Calculated properties

Calculations on the (110) surface of Ta3Pt4 (I4/mmm) (7.1 Å film) with GGA-PBEsol yield a surface energy of 2.10 J/m².
Calculations on the (110) surface plane of Pt3AuZn2 (P4/mmm, no. 123) (10.1 Å slab) with r²SCAN+SOC yield a surface energy of 1.64 J/m².
Calculations on the (110) surface of HgZnO2 (I-42d) (5.3 Å film) with r²SCAN yield a surface energy of 0.55 J/m².
With r²SCAN, we obtain for the (110) surface plane of Ba5Sr4Mg (P4/mmm, no. 123) (12.3 Å slab) a surface energy of 0.35 J/m².
Calculations on the (110) surface plane of ZrTa2Nb3 (P4/mmm, no. 123) (7.0 Å slab) with GGA-PBEsol yield a surface energy of 2.22 J/m².
With HSE, we obtain for the (010) surface plane of V5Ru6Si (Cmmm, no. 65) (12.7 Å slab) (remark: doubtful: it includes the strain energy of another functional's geometry) a surface energy of 2.71 J/m².
With r²SCAN, we obtain for the (10-10) surface plane of β-Nb2C (20.2 Å slab) a surface energy of 3.09 J/m².
Calculations on the (11-20) surface of In2Ga3PSb4 (R3m) (8.7 Å film) with r²SCAN+rVV10+SOC (remark: doubtful: it includes the strain energy of another functional's geometry) yield a surface energy of 0.51 J/m².
Calculations on the (110) surface of Ta4Rh (I4/m) (15.1 Å film) with r²SCAN yield a surface energy of 3.53 J/m².
Calculations on the (001) surface plane of Gd2S3 (Pnma, no. 62) (22.6 Å slab) with HSE (remark: doubtful: it includes the strain energy of another functional's geometry) yield a surface energy of 1.13 J/m².
Calculations on the (10-10) surface of Y3Pd2Zn (P-3m1) (4.3 Å film) with HSE (remark: doubtful: it includes the strain energy of another functional's geometry) yield a surface energy of 1.15 J/m².
With HSE, we obtain for the (001) surface plane of LiScSi2O6 (C2/c, no. 15) (10.1 Å slab) a surface energy of 1.31 J/m².